{"compound": "SrLaCuTe3", "space_group": "P2_1/m", "method": "r2SCAN+rVV10", "first-neighbor distance r(Cu–Te) [Å]": 2.64, "first-neighbor distance r(La–Te) [Å]": 3.13, "first-neighbor distance r(Sr–Te) [Å]": 3.35}
{"compound": "A-site-ordered perovskite BiCu3Mn4O12", "method": "r2SCAN+U", "first-neighbor distance r(Mn–O) [Å]": 1.93, "first-neighbor distance r(Cu–O) [Å]": 1.96, "first-neighbor distance r(Bi–O) [Å]": 2.57}
{"compound": "Rb3CaCu2F9", "space_group": "C2", "method": "r2SCAN+U", "first-neighbor distance r(Cu–F) [Å]": 1.89, "first-neighbor distance r(Ca–F) [Å]": 2.18, "first-neighbor distance r(Rb–F) [Å]": 2.81}
{"compound": "Ti2Co2Pd", "space_group": "P4/mbm", "method": "r2SCAN meta-GGA", "smallest cobalt–cobalt separation d_min [Å]": 2.34, "first-neighbor distance r(Ti–Co) [Å]": 2.43, "first-neighbor distance r(Co–Pd) [Å]": 2.69}
{"compound": "Y2TaPt4Si3", "space_group": "P-4m2", "method": "r2SCAN meta-GGA", "first-neighbor distance r(Pt–Si) [Å]": 2.35, "first-neighbor distance r(Ta–Pt) [Å]": 2.54, "first-neighbor distance r(Y–Si) [Å]": 3.12}
{"compound": "C7H9CuMo3N5O10", "space_group": "P2_1/m", "method": "r2SCAN+rVV10", "first-neighbor distance r(N–H) [Å]": 1.01, "first-neighbor distance r(C–H) [Å]": 1.08, "first-neighbor distance r(C–N) [Å]": 1.31, "first-neighbor distance r(Mo–O) [Å]": 1.69, "first-neighbor distance r(Cu–O) [Å]": 1.93}
{"compound": "La2Cu3Sn", "space_group": "Fmmm", "method": "r2SCAN meta-GGA", "smallest copper–copper separation d_min [Å]": 2.49, "first-neighbor distance r(Cu–Sn) [Å]": 2.63, "first-neighbor distance r(La–Cu) [Å]": 3.11}
{"compound": "CrMnAs2", "space_group": "P-3m1", "method": "r2SCAN meta-GGA", "first-neighbor distance r(Cr–As) [Å]": 2.58, "first-neighbor distance r(Mn–As) [Å]": 2.60}
{"compound": "ScHf5N4", "space_group": "C2/m", "method": "r2SCAN meta-GGA", "first-neighbor distance r(Hf–N) [Å]": 2.20, "first-neighbor distance r(Sc–N) [Å]": 2.21}
{"compound": "Ti2V2N3", "space_group": "C2/m", "method": "r2SCAN meta-GGA", "first-neighbor distance r(V–N) [Å]": 2.00, "first-neighbor distance r(Ti–N) [Å]": 2.06}
{"compound": "TaNb6Pd", "space_group": "I4/mmm", "method": "r2SCAN meta-GGA", "smallest niobium–niobium separation d_min [Å]": 2.79, "first-neighbor distance r(Nb–Pd) [Å]": 2.85, "first-neighbor distance r(Ta–Nb) [Å]": 2.85}
{"compound": "CoNi2Ga3", "space_group": "P4/mmm", "method": "r2SCAN meta-GGA", "first-neighbor distance r(Co–Ga) [Å]": 2.48, "first-neighbor distance r(Ni–Ga) [Å]": 2.48}
{"compound": "Y5Sn3", "space_group": "I4/mcm", "method": "r2SCAN meta-GGA", "smallest tin–tin separation d_min [Å]": 3.13, "smallest yttrium–yttrium separation d_min [Å]": 3.13, "first-neighbor distance r(Y–Sn) [Å]": 3.15}
{"compound": "MgRhIn4", "space_group": "Pmma", "method": "r2SCAN meta-GGA", "first-neighbor distance r(Rh–In) [Å]": 2.64, "first-neighbor distance r(Mg–Rh) [Å]": 2.67}
{"compound": "HfCuSn", "space_group": "P6_3mc", "method": "r2SCAN meta-GGA", "first-neighbor distance r(Cu–Sn) [Å]": 2.61, "first-neighbor distance r(Hf–Cu) [Å]": 2.83}
{"compound": "Ca2Rh2ZnSn3", "space_group": "Cm", "method": "r2SCAN meta-GGA", "first-neighbor distance r(Rh–Zn) [Å]": 2.65, "first-neighbor distance r(Rh–Sn) [Å]": 2.66, "first-neighbor distance r(Ca–Rh) [Å]": 2.91}